Computed values

## RuCp2 + clean RuAl(110) adsorption system, molecular adsorption, coverage 1.00 nm⁻²
r²SCAN+rVV10 results
remark: partly dissociated, with a bond stretched by over 18%; at best metastable, as a reacted form is lower in r2SCAN+rVV10
largest change in C-H bond length on adsorption: 0.029 angstrom